First-principles data

Formula; System; Functional; Remark; Result
vitreous ZrSiO4; one Ar atom, lowest-energy site in one cell, centered 2.8 Å from the nearest atom of the pristine glass, shortest contact Ar–O 2.91 Å; rev-vdW-DF2 on r2SCAN+rVV10 geometries; "not checked against measurements; a learned potential made the glass"; solution energy E_sol (gas-phase reference, negative = bound) -0.01 eV
low-k OSG Si-C scission by F⁻(aq) with NH4⁺(aq) (cluster model Si(OSiH3)(OH)2-CH3); 3 more waters included explicitly, 1 mol dm⁻³ etchant with its components already associated, proceeds associatively; r2SCAN-D4/SMD//B3LYP-D4; this method missed its lab check; "reactant-complex free energy at 25 °C, referenced to the free reactants 11.5 kJ mol⁻¹; G_rel of the 1st TS (forming Si–F bond, 25 °C, zero at separated reactants) 52.1 kJ mol⁻¹; free energy ΔG of the reaction intermediate referenced to infinitely separated reactants (adduct, 25 °C) 37.9 kJ mol⁻¹; Gibbs free energy change ΔG on going from the separated reactants to the second TS (Si–C scission and hydrogen transfer) at 25 °C 151.0 kJ mol⁻¹; relative free energy of the product complex (PC) at 25 °C, with the sum of the isolated reactants set to zero -76.5 kJ mol⁻¹"
C-doped Pca2₁ ZrO2 with C substituting on 1.56% of the anion sublattice and compensating O vacancies on 1.56% of O sites; uniform P → −P switching, O through the cation planes via Pbcm, unstressed Zr32CO62 cell; r2SCAN+rVV10; not checked against measurements; "ferroelectric switching barrier 156.0 meV per formula unit; E_reversed − E_initial (dopants fixed in place) 0.1 meV per formula unit; ½ΔP on switching, c-axis component 74.0 μC/cm2"
surface-hydroxylated m-HfO2(-111) (2.3 OH_t and 2.3 OH_br per nm²); "surface O atom (bonded to Hf, and to Sb of the adsorbate; accepting an H bond from O; level with the adsorbate-free surface's top heavy atom) beside the adsorbed product of the step O-H* + Sb(NMe2)3 → O-Sb(NMe2)2* + HNMe2, coverage = 0.76/nm2"; r2SCAN ΔSCF on r2SCAN+rVV10 geometries; "its lab check passed, but had no case like this; the product may have lower forms; less sure, as electrons probably drifted into a level that the hole pulls down"; "O 1s BE (vs. E_vac of the adsorbate-free surface, one-point calibration to experiment) 535.43 eV; E_B(O 1s) − E_B(substrate O 1s) 0.22 eV; final-state term of ΔE_B(O 1s) relative to the substrate peak 0.07 eV"